According to DD-RSH-CAM, Si-site Pd (Pd_Si) in 4H-SiC (space group P63mc) (Wyckoff 2b site, 4-fold coordinated by C, mean neighbour distance 1.89 Å) has a full width at half maximum of the emission band at 300 K for electron capture at charge 0 of 0.38 eV. At the DD-RSH-CAM level, Ga-site Au (Au_Ga) in GaAs (remark: may be too deep) shows an emission FWHM at 300 K for hole capture in charge state -2 of 0.20 eV. According to DD-RSH-CAM, Ta on Hf's site in HfZrO4 (space group Cmmm) (remark: this method missed its lab check on levels) has an emission FWHM at 300 K for hole capture in charge state 0 of 0.76 eV.